Calculated properties

At the HSE06 level, CuAlSSe (No. 24) shows a cell parameter a of 5.470 Å, a cell length b of 5.500 Å, a cell length c of 10.76 Å, a calculated density of 4.135 g/cc, a ⟨dNN⟩ of 2.320 Å and an average bond length from Al to its 4 closest atoms of 2.332 Å.